Computed values

r²SCAN predicts that rhombohedral Hf3Fe8Al in No. 160 has an average volume per atom of 14 Å3/atom.
r²SCAN predicts that trigonal BiZnInF6 in No. 149 has an average volume per atom of 18 Å3/atom.
r²SCAN gives trigonal MgRhPuO6 in No. 163 an average volume per atom of 12 Å3/atom.
r²SCAN predicts that tetragonal TiMoSn4 in No. 140 has an average volume per atom of 22 Å3/atom.